| compound | symmetry | case | measured | functional | remark | result |
|---|---|---|---|---|---|---|
| Ag2PdO2 | Immm | (010) surface, 11.4 Å film | - | DFT (PBE) | - | surface energy 0.71 J/m² |
| Al₅Cu | P2/m | (001) surface, thickness t = 6.7 Å | - | EAM (force field) | - | surface energy 0.93 J/m² |
| GeSiN2O | Cm | Al substituting for Si, 16.7% Al | - | DFT (PBE) | - | net spin moment of the cell 1 μB; largest spin moment on one atom 0.239 μB |
| Al₃Cu₄ | C2/m | (100) surface, thickness t = 4.2 Å | - | EAM (force field) | - | surface energy 1.45 J/m² |
| rutile (O₂Ti) | - | (110) surface, thickness t = 16.2 Å | O2Ti (rutile, P42/mnm): mean surface energy = 2.2 J/m² (anhydrous surface) | DFT (r2SCAN) | - | surface energy 0.79 J/m² |
| AlCo | - | (110) film, approx. thickness 10 Å, Pt instead of the outermost Al | - | DFT (PBEsol) | - | calculated band gap 0.00 eV |
| HfS₈Sn₂Ti | C2/m | Hf_Sn⁰ defect, 24-atom simulation cell, with respect to the elemental phases | - | PW91 | doubtful: it includes the strain energy of another functional's geometry | formation energy -3.79 eV |
| ferroelectric LiNbO₃ | - | (11-20) surface, thickness t = 7.8 Å | LiNbO3 (R3c): electron affinity = 1.5 eV | DFT (PBE) | - | electron affinity 4.12 eV |